First-principles data

initially clean monoclinic HfO2(-111) with 3.1 O per nm² each replaced by 2 Cl, 1.31 nm² surface cell
functional: r2SCAN+rVV10
remark: from a provisional projection
mean Cl-Hf ICOHP for added Cl bonded to 2 Hf: -3.17 eV
mean Cl-Hf bond order (ICOBI) for added Cl bonded to 2 Hf: 0.48